LiSrAlF6 (P-31c) / GGA-PBEsol / enthalpy of formation -3.6 eV per atom
Al2Li3 (R-3m, #166), r²SCAN-relaxed geometry / RPA / enthalpy of formation -0.2 eV per atom